Simulation summary

* RbKMnF6 in F-43m, (110) surface, 8.8 Å film: HSE06 maximum local spin moment 2.655 μB